DFT results

| crystal | symmetry | expt. | functional | calculated band-gap energy [eV] |
|---|---|---|---|---|
| ditantalum pentoxide | Cmmm | Ta2O5 (phase not stated): band gap = 4.2 eV (300 K) | HSE06@PBE | 3.99 |